crystal; case; theory; remark; transition-state level, with the zero of energy at the separated reactants [eV]; activation barrier from the adsorbed state [eV]
amorphous SiO2 with 4.1×10¹⁴ OH/cm²; "reaction O-[C3H9Si]* + MoCp2H2 → O-MoH(C5H5)2* + [C3H9Si]H (MoCp2H2 = bis(cyclopentadienyl)dihydridomolybdenum) at a full inhibitor layer of (dimethylamino)trimethylsilane (bound by SiMe3(NMe2) + H* → SiC3H9* + C2H7N; 2.8 per nm²), 1.45 nm² cell"; ωB97M-V//r²SCAN+rVV10; "not checked against measurements; a spectator ligand has slipped on or left its metal; one patch of a glass that a learned potential made; the slab has a lower form"; 3.05; 3.76